First-principles data

compound, case, functional, remark, harmonic freq. (intensity-weighted avg.) [cm⁻¹]
"hydroxylated α-cristobalite SiO2(101) (single silanols, 4.9 OH/nm²)", "band of the C-C stretch of CH3 bonded to C (mixed with the rock of CH3 bonded to C; the higher in wavenumber of 2 such; 3 modes per cell) at the reacting site after the step O-H* + Hf(OiPr)4 → O-Hf(OiPr)3* + iPrOH, supercell cross-section 1.6 nm²", GGA-PBEsol, such values missed their lab check in r2SCAN+rVV10; another conformer than in r2SCAN+rVV10; the product may have lower forms, 1131